Within DFT-r2SCAN, Al7Cu16Zr6 (space group #225) is found to have a volume of 14.4 Å³ per atom.
Within VASP (PBEsol with hybrid band edges), WSe2 with 10^19 niobium dopant atoms per cubic centimetre, synthesized at 1000 °C with the anion share set to 0.7 is found to have a log10 of the holes per cm³ of 18.17, a log10 of the solubility per cm³ of 20.78 and a supersaturation of -0.978 eV.
Within r2SCAN+D4, NbO2Cl (space group #129) is found to have a formation energy of -2.40 eV per atom.
Within DFT (LDA), Nb2La3N6 (space group #139) is found to have a density of 7.12 g/cm³ and a states at Fermi level of 0.22 per eV per atom.
Within r2SCAN+rVV10, CaBe2As2 (space group P-3m1) is found to have a formation energy of -0.77 eV per atom.
Within DFT-r2SCAN, Si: silicon with 1 As and 3 Si added, in charge state +2, structure 98cc52 is found to have an energy from the start of -0.77 eV.
Within DFT-r2SCAN, PbRh6Ge3Sb (space group #187) is found to have a magnetic moment of 0.00 μB per atom.
Within r2SCAN+rVV10, WCuTlSe4 (space group #82) is found to have a magnetic moment of 0.00 μB per atom.
Interstitial H in CaY4Pd2Bi (space group I4/mcm) was studied in DFT-r2SCAN, where its binding energy of one added H atom equals 1.13 eV, its volume that one added H atom takes up equals 0.3 Å³ and its change of the cell's net moment with one H atom added equals 0.00 μB.
The (10-10) surface of Li2Ac3Rh7 (space group P63/mmc) was studied in DFT-r2SCAN, where its surface energy equals 1.24 J/m².
PdCs2P2 (space group #63) was studied in r2SCAN+rVV10, where its calculated band gap equals 1.07 eV.
ThTeIF (space group #11) was studied in r2SCAN+D4, where its density equals 6.73 g/cm³ and its energy above competing phases equals 50 meV/atom.